Computed values

r2SCAN, from the optical spectrum predicts that Hf$_2$Zr$_2$AuC$_3$ (P6$_3$/mmc) has an intraband plasma frequency of 3.49 eV.